Computed values

[r2SCAN] Ta substituting for Ni at the coincidence interface of NiAl(110) with bcc Ta(110), most stable site, one solute atom per 0.70 nm², matched at 2:3 surface cells, rotated by 0°, Ta strained by 0.1% and 0.1% (remark: an idealized interface, with no sites tried inside the Ta): r_min(Ta–Al) measured from the solute = 2.62 Å, shortest Ta-Ta distance from the solute = 2.67 Å, r_min(Ta–Ni) measured from the solute = 2.89 Å, Bader partial charge of the Ta impurity atom = -0.85 e, Voronoi volume of the Ta solute = 15.1 Å^3